Simulation summary

compound & symmetry & theory & remark & calculated energy band gap [eV] & experimental value \\
\hline
BO3PSr3 & P6_3/mmc & DFT-PBE & - & 2.03 & - \\
BaN4P2 & I-4m2 & DD-r2SCANH with spin-orbit coupling & - & 4.75 & - \\
BaLaO4Sc & P4/nmm & DFT-PBE & - & 3.34 & - \\
As2NiRb2 & Cmcm & DFT-HSE06 & - & 0.00 & - \\
Sr(OH)F (strontium hydroxide fluoride) & Pnma & DD-r2SCANH with spin-orbit coupling & - & 9.83 & - \\
NiAs-type lanthanum monoiodide & - & DFT-r2SCAN & - & 0.00 & - \\
Cl2TeZn2 & I-4m2 & DFT-HSE06 & - & 2.54 & - \\
LaAuO3 & Pbcm & DFT-HSE06 & - & 3.51 & - \\
OsP3 & P-1 & DFT-HSE06 & - & 1.90 & - \\
BaO6Pa2 & Immm & DD-r2SCANH with spin-orbit coupling & - & 4.50 & - \\
BaAl2Se2S2 & C2 & DD-RSH-CAM with spin-orbit coupling & - & 5.23 & - \\
Li3S4Ta & P-43m & DD-r2SCANH with spin-orbit coupling & - & 5.80 & - \\
CaLu2O4 & Pnma & DD-r2SCANH with spin-orbit coupling & - & 6.44 & - \\
CdCl2P5Si5 & P3m1 & r2SCAN+rVV10 & - & 0.48 & - \\
As2Ca5Si & Ama2 & DFT-r2SCAN & - & 0.00 & - \\
Cs3NiO6 & P-1 & r2SCAN+U & - & 0.58 & - \\
K2PtF4 & P4/mmm & GW (G0W0@HSE06) & - & 5.88 & - \\
V2OBr2 & P-3m1 & r2SCAN+rVV10 & - & 2.14 & - \\
Ca4O12Sn3Ti & R3 & DFT-HSE06 & - & 4.88 & - \\
K5InSn3 & P21/m & DFT-HSE06 & - & 0.72 & - \\
KNiCl3 (potassium trichloronickelate(II)) & Pm-3m & DFT-HSE06 & - & 3.51 & - \\
KBiFe2O5 & Cmc21 & HSE06+D3 & - & 4.20 & KBiFe2O5 (orthorhombic, brownmillerite family, Pna21): band gap = 1.59 eV (direct) \\
BaGeNi & Pnma & r2SCAN+rVV10 & - & 0.00 & - \\
Ba2K2O12W3 & C2 & DFT-HSE06 & - & 5.91 & - \\
Li5CuN2 & P6/mmm & DFT-HSE06 & - & 1.23 & - \\
Au2Cl2I2Pd & P-1 & DFT-HSE06 & - & 1.92 & - \\
F2LaLuO2 & P2_1 & DFT-HSE06 & - & 6.16 & - \\
N2PbS2 & P2_12_12_1 & DFT-HSE06 & - & 1.73 & - \\
Ca2Mg3P4Zn & Pm & r2SCANh & - & 2.06 & - \\
RuTe2 (ruthenium ditelluride) & P-3m1 & r2SCAN+rVV10 & - & 0.00 & RuTe2 (phase not stated): band gap = 0.25 eV (thermal gap) \\
Tl2BeF4 (thallium tetrafluoroberyllate) & P-3m1 & DFT-HSE06 & - & 5.04 & - \\
LiO2Sm & Pnma & DFT-r2SCAN & 4f levels left out & 3.10 & - \\